Formula; Space group; Case; Method; Average nearest-neighbour interatomic distance [Å]; Pt-site bond length averaged over the 6 nearest neighbours [Å]
tetragonal Pt2La3O7; #139; at the lattice parameters of La3Ni2O7; r2SCAN; 2.081; 2.020